Within GGA-PBEsol, BaCaBi₂O₄I₂ (Amm2) ((001)-plane biaxial strain: +3%) is found to have a minimum optical phonon frequency ω_min at the Γ point (imaginary modes negative) of 38.68 cm^-1, a relative permittivity εr (electronic contribution, averaged over directions) of 5.182 and a long-wavelength refractive index n∞ averaged over polarisation directions of 2.276.
RbCsHg₂As₂ (P3̄m1) was studied in SevenNet-l3i5 (machine-learned potential), where its minimum optical phonon frequency ω_min at the Γ point (imaginary modes negative) equals 23.60 cm^-1.
Within GGA-PBEsol, γ-CsPbI₃ (-0.8% [100] uniaxial strain) is found to have a minimum optical phonon frequency ω_min at the Γ point (imaginary modes negative) of 16.82 cm^-1.
Within GGA-PBEsol, ZnIn₂Se₄ (P4̄2m) ((001)-plane biaxial strain: -2%) is found to have a minimum optical phonon frequency ω_min at the Γ point (imaginary modes negative) of 52.82 cm^-1.
Within GGA-PBEsol, SrCaFe₄Ge₄ (Cmmm) is found to have a minimum optical phonon frequency ω_min at the Γ point (imaginary modes negative) of 47.40 cm^-1.
Na3H2At (I4/mmm) was studied in GGA-PBEsol, where its minimum optical phonon frequency ω_min at the Γ point (imaginary modes negative) equals 61.83 cm^-1, its relative permittivity εr (electronic contribution, averaged over directions) equals 3.847, its long-wavelength refractive index n∞ averaged over polarisation directions equals 1.961 and its Δn (ne − no) equals 0.019.
CdMg4SSe4 (Imm2) was studied in r²SCAN, where its minimum optical phonon frequency ω_min at the Γ point (imaginary modes negative) equals 43.46 cm^-1, its mean κ_lat (T = 300 K) equals 7.163 W/m-K and its lattice thermal conductivity (κxx + κyy + κzz)/3 at 300 K with one isotope per element equals 7.505 W/m-K.
YHfNO₂ (I2₁2₁2₁) was studied in GGA-PBEsol, where its minimum optical phonon frequency ω_min at the Γ point (imaginary modes negative) equals 11.20 cm^-1, its relative permittivity εr (electronic contribution, averaged over directions) equals 5.936 and its long-wavelength refractive index n∞ averaged over polarisation directions equals 2.436.
Sc₂Cu₃Zn (P3̄m1) was studied in HSE, where its minimum optical phonon frequency ω_min at the Γ point (imaginary modes negative) equals 74.09 cm^-1.
CuGa₂Te₄ (P4̄2m) was studied in GGA-PBEsol, where its minimum optical phonon frequency ω_min at the Γ point (imaginary modes negative) equals 55.17 cm^-1.
Within r²SCAN, AlNb₄ (I4/m) (lattice fixed to that of AlW₄) is found to have a minimum optical phonon frequency ω_min at the Γ point (imaginary modes negative) of 138.8 cm^-1.
Within SevenNet-0 (machine-learned potential), Pt₅Au (P4/mmm) ((001) plane strained biaxially by +2.4%, remaining dimensions unchanged) is found to have a minimum optical phonon frequency ω_min at the Γ point (imaginary modes negative) of 30.75 cm^-1.
NaIBr2 (P63/mmc) was studied in MACE-MPA-0 (machine-learned potential), where its minimum optical phonon frequency ω_min at the Γ point (imaginary modes negative) equals 14.89 cm^-1.
Within GGA-PBEsol, MgHg₄Se₄Te (I4̄m2) ((001)-plane biaxial strain: +3.6%) is found to have a minimum optical phonon frequency ω_min at the Γ point (imaginary modes negative) of 18.44 cm^-1.
Within GGA-PBEsol, ScNi₂Ge₂ (I4/mmm) is found to have a minimum optical phonon frequency ω_min at the Γ point (imaginary modes negative) of 99.86 cm^-1.
SrCaMgSe3 (C2/c) was studied in r²SCAN, where its minimum optical phonon frequency ω_min at the Γ point (imaginary modes negative) equals -68.53 cm^-1.
Within HSE, YPdP (P6₃/mmc) ((0001)-plane biaxial strain: +1%) is found to have a minimum optical phonon frequency ω_min at the Γ point (imaginary modes negative) of 14.46 cm^-1.
Cu₃AlS₄ (I4̄2m) was studied in GGA-PBEsol, where its minimum optical phonon frequency ω_min at the Γ point (imaginary modes negative) equals 93.10 cm^-1.
zincblende CdTe (+0.8% [110] uniaxial strain) was studied in PBEsol+D3, where its minimum optical phonon frequency ω_min at the Γ point (imaginary modes negative) equals 157.0 cm^-1.
Within HSE, Mg₂HgZn₂Se₅ (R3m) is found to have a minimum optical phonon frequency ω_min at the Γ point (imaginary modes negative) of 24.05 cm^-1.
Nb2N (R-3m) was studied in HISS, where its minimum optical phonon frequency ω_min at the Γ point (imaginary modes negative) equals 139.8 cm^-1.
Within LDA, BaAg₂SiTe₄ (I222) is found to have a minimum optical phonon frequency ω_min at the Γ point (imaginary modes negative) of 14.77 cm^-1.
LiGaC (F4̄3m) was studied in WC, where its minimum optical phonon frequency ω_min at the Γ point (imaginary modes negative) equals 446.4 cm^-1.
MnTlSn (I4mm) was studied in LDA, where its minimum optical phonon frequency ω_min at the Γ point (imaginary modes negative) equals 44.78 cm^-1.
Ta₂CrRu (Fm3̄m) was studied in r²SCAN, where its minimum optical phonon frequency ω_min at the Γ point (imaginary modes negative) equals 169.2 cm^-1.
Within r²SCAN, La₄Mg₃Ga (R3̄m) (+3% [11̄00] uniaxial strain) is found to have a minimum optical phonon frequency ω_min at the Γ point (imaginary modes negative) of 59.34 cm^-1.
BaCa (Cmmm) was studied in r²SCAN, where its minimum optical phonon frequency ω_min at the Γ point (imaginary modes negative) equals 59.86 cm^-1, its electron-phonon coupling strength λ equals 0.416 and its electronic mean free path ℓ at 300 K equals 6.610 nm.
Ba2SnPbO6 (C2/m) (-1% uniaxial strain along [100]) was studied in GGA-PBEsol, where its minimum optical phonon frequency ω_min at the Γ point (imaginary modes negative) equals 57.22 cm^-1.
Within GGA-PBEsol, Ga2O3 (Ia-3) (at 3 GPa) is found to have a minimum optical phonon frequency ω_min at the Γ point (imaginary modes negative) of 141.5 cm^-1, a relative permittivity εr (electronic contribution, averaged over directions) of 4.280, a long-wavelength refractive index n∞ averaged over polarisation directions of 2.069 and a Δn (ne − no) of 0.000. Experimentally, Ga2O3 (β, C2/m) at ambient pressure has an electronic permittivity of 3.57 and a refractive index of 1.9 (approximate, near infrared).
Within GGA-PBEsol, InCdSb (P63mc) is found to have a minimum optical phonon frequency ω_min at the Γ point (imaginary modes negative) of 44.21 cm^-1.
hexagonal diamond Sn (P6₃/mmc) was studied in r²SCAN, where its minimum optical phonon frequency ω_min at the Γ point (imaginary modes negative) equals 30.72 cm^-1.
Na4Se3S (P3m1) was studied in r²SCAN, where its minimum optical phonon frequency ω_min at the Γ point (imaginary modes negative) equals 46.81 cm^-1.